First-principles data

Within r2SCAN+SOC, InCu$_{2}$Au$_{3}$ [Cmmm] is found to have a density of electronic states g(E) within roughly 0.4 eV on either side of the Fermi level of 0.285 states/eV per atom. Within r²SCAN, substitutional titanium on the yttrium site in InNiY [P31m] (1 in 9) is found to have a density of electronic states g(E) within roughly 0.4 eV on either side of the Fermi level of 0.662 states/eV per atom. Within HSE, a neutral lanthanum vacancy defect (site 3 of 3) in Ir$_{3}$La$_{7}$ [P6$_{3}$mc] (40-atom cell) is found to have a density of electronic states g(E) within roughly 0.4 eV on either side of the Fermi level of 0.850 states/eV per atom. Within GGA-PBEsol, a neutral germanium vacancy defect in PtNb$_{6}$Ge [Pm-3] (32-atom cell) is found to have a density of electronic states g(E) within roughly 0.4 eV on either side of the Fermi level of 1.117 states/eV per atom. Within r²SCAN, Co$_{7}$Fe$_{5}$ [P3m1] is found to have a density of electronic states g(E) within roughly 0.4 eV on either side of the Fermi level of 0.944 states/eV per atom, a spin polarisation of the electronic states near the Fermi level of -72.24 % and a max. atomic spin moment m$_{s}$ of 2.670 Bohr magnetons. A neutral zinc vacancy defect (12-fold site) in Zn$_{6}$Pt$_{4}$La [P-6m2] (33-atom cell) was studied in optB88-vdW, where its density of electronic states g(E) within roughly 0.4 eV on either side of the Fermi level equals 0.366 states/eV per atom. Within GGA-PBEsol, a neutral Ta-on-Mo antisite in Ta7Mo [R-3m] (32-atom cell) is found to have a density of electronic states g(E) within roughly 0.4 eV on either side of the Fermi level of 1.155 states/eV per atom. Substitutional niobium on the hafnium site in HfTe$_{3}$ [P2$_{1}$/m] (1 in 8) was studied in r2SCAN+D3(BJ), where its density of electronic states g(E) within roughly 0.4 eV on either side of the Fermi level equals 0.277 states/eV per atom. Neutral interstitial carbon in Zn$_{2}$NbTi [P4/mmm] (32-atom cell) was studied in LDA, where its density of electronic states g(E) within roughly 0.4 eV on either side of the Fermi level equals 0.681 states/eV per atom. Within MVS, a neutral copper antisite on the scandium site (10-fold site) in Ga$_{2}$CuSc$_{2}$ [C2/m] (30-atom cell) is found to have a density of electronic states g(E) within roughly 0.4 eV on either side of the Fermi level of 0.487 states/eV per atom. Within HSE, neutral interstitial hydrogen in Cu$_{2}$GeTe$_{3}$ [Cc] (36-atom cell) is found to have a density of electronic states g(E) within roughly 0.4 eV on either side of the Fermi level of 0.192 states/eV per atom. Within AM05, Fe6Co2PdPtNi2 [Cm] is found to have a density of electronic states g(E) within roughly 0.4 eV on either side of the Fermi level of 1.081 states/eV per atom, a spin polarisation of the electronic states near the Fermi level of -28.12 % and a max. atomic spin moment m$_{s}$ of 2.673 Bohr magnetons. Gd2YZn6Al6 [Fmmm] was studied in r²SCAN, where its density of electronic states g(E) within roughly 0.4 eV on either side of the Fermi level equals 0.259 states/eV per atom, its spin polarisation of the electronic states near the Fermi level equals -8.17 %, its max. atomic spin moment m$_{s}$ equals 7.192 Bohr magnetons and its ΔH$_{mix}$ relative to YZn$_{2}$Al$_{2}$ (I4/mmm) and GdZn$_{2}$Al$_{2}$ (I4/mmm) equals -0.022 meV atom⁻¹. Within r2SCAN+D3(BJ)-ATM+SOC, substitutional indium on the zinc site (next to 4 Hf, 4 Y and 3 Zn) in Zn$_{2}$Hf$_{3}$Y$_{2}$ [R3m] (1 in 8) is found to have a density of electronic states g(E) within roughly 0.4 eV on either side of the Fermi level of 0.673 states/eV per atom. Within r2SCAN+rVV10, substitutional gold on the mercury site in Cr$_{2}$HgSe$_{4}$ [I4$_{1}$/amd] (1 in 4) is found to have a density of electronic states g(E) within roughly 0.4 eV on either side of the Fermi level of 0.213 states/eV per atom, a spin polarisation of the electronic states near the Fermi level of 48.01 %, a total magnetization of the cell of 23.19 Bohr magnetons and a max. atomic spin moment m$_{s}$ of 3.065 Bohr magnetons. Within r²SCAN, substitutional iridium on the antimony site in Cu$_{3}$SbSe$_{4}$ [I-42m] (1 in 4) is found to have a density of electronic states g(E) within roughly 0.4 eV on either side of the Fermi level of 0.339 states/eV per atom. A neutral tantalum antisite on the tin site in Sn$_{2}$CoTa$_{6}$ [P31m] (27-atom cell) was studied in r2SCAN+SOC, where its density of electronic states g(E) within roughly 0.4 eV on either side of the Fermi level equals 0.646 states/eV per atom. Substitutional titanium on the tantalum site in Ru$_{5}$Nb$_{2}$Ta [Pbam] (1 in 4) was studied in HSEsol, where its density of electronic states g(E) within roughly 0.4 eV on either side of the Fermi level equals 0.345 states/eV per atom. Within r²SCAN, a neutral copper vacancy defect in Ga$_{3}$CuBa [I4mm] (25-atom cell) is found to have a density of electronic states g(E) within roughly 0.4 eV on either side of the Fermi level of 0.413 states/eV per atom. Within r²SCAN, Al$_{3}$TaLaSr$_{3}$O$_{12}$ [Amm2] is found to have a density of electronic states g(E) within roughly 0.4 eV on either side of the Fermi level of 0.425 states/eV per atom. Within r2SCAN+rVV10, a neutral Ga-on-Y antisite in YZn6Ga2 [P4/mmm] (36-atom cell) is found to have a density of electronic states g(E) within roughly 0.4 eV on either side of the Fermi level of 0.236 states/eV per atom. A neutral zirconium vacancy defect (17-fold site) in Zr$_{5}$Ge$_{3}$O [P6$_{3}$/mcm] (36-atom cell) was studied in r2SCAN+D3(BJ)-ATM, where its density of electronic states g(E) within roughly 0.4 eV on either side of the Fermi level equals 0.399 states/eV per atom. Within HSE12s+SOC, a neutral strontium self-interstitial in Mg$_{4}$SrBa [F-43m] (24-atom cell) is found to have a density of electronic states g(E) within roughly 0.4 eV on either side of the Fermi level of 0.682 states/eV per atom. Within HSE, a neutral silver vacancy defect (4-fold site) in Al$_{4}$GaAg$_{3}$Sr$_{2}$ [P-4m2] (30-atom cell) is found to have a density of electronic states g(E) within roughly 0.4 eV on either side of the Fermi level of 0.385 states/eV per atom. A neutral hafnium self-interstitial in Hf$_{2}$SrN$_{3}$ [Immm] (30-atom cell) was studied in GGA-PBEsol, where its density of electronic states g(E) within roughly 0.4 eV on either side of the Fermi level equals 0.267 states/eV per atom. Within r²SCAN, W$_{4}$Ta$_{2}$PS$_{9}$Se$_{2}$ [P1] (close pair) is found to have a density of electronic states g(E) within roughly 0.4 eV on either side of the Fermi level of 0.282 states/eV per atom. Within r²SCAN, substitutional selenium on the sulfur site (site 1 of 4) in Sn$_{3}$TaS$_{8}$ [P2/m] (1 in 16) is found to have a density of electronic states g(E) within roughly 0.4 eV on either side of the Fermi level of 0.165 states/eV per atom. Within r2SCAN+SOC, substitutional zinc on the gallium site in GaIr$_{7}$ [Fm-3m] (1 in 4) is found to have a density of electronic states g(E) within roughly 0.4 eV on either side of the Fermi level of 0.808 states/eV per atom. Within GGA-PBEsol, a neutral Sc-on-Ir antisite in Sc3Ir2Cu [P4/mmm] (24-atom cell) is found to have a density of electronic states g(E) within roughly 0.4 eV on either side of the Fermi level of 0.640 states/eV per atom. Substitutional antimony on the tin site (site 1 of 4) in Sn$_{2}$Si$_{3}$ [Cm] (1 in 12) was studied in rVV10, where its density of electronic states g(E) within roughly 0.4 eV on either side of the Fermi level equals 0.206 states/eV per atom. Sb substituting for S (5-fold site) in NpS2 [P4/nmm] (6.25% Sb) was studied in r²SCAN, where its density of electronic states g(E) within roughly 0.4 eV on either side of the Fermi level equals 0.807 states/eV per atom, its spin polarisation of the electronic states near the Fermi level equals 58.66 %, its total magnetization of the cell equals 26.52 Bohr magnetons and its max. atomic spin moment m$_{s}$ equals 3.682 Bohr magnetons. LaMg$_{8}$Ca$_{3}$ [R3m] was studied in HSE, where its density of electronic states g(E) within roughly 0.4 eV on either side of the Fermi level equals 0.598 states/eV per atom.